We ran HISS on a C dangling bond (backed by three Si, a C adatom over a second-layer C) with N in place of the C near the interface of SiO2 on the polar faces of 4H-SiC (a-SiO2, 0.4 Å from interface 1 with the Si-terminated (0001) face of 4H-SiC) (remark: one site in one model; includes a wider rearrangement of the stack; not checked against measurements) and found that its passivation reaction energy (negative if exothermic) exchanging atoms with N2 molecules and graphite (Fermi level at mid-gap of 4H-SiC) is -0.39 eV.